Crystal & Space group & System & Method & Theoretical smallest direct gap [eV] \\
\hline
(010) Ga$_3$Al$_2$PAs$_4$ surface & Cm, #8 & 8.0 Å slab & WC & 1.168 \\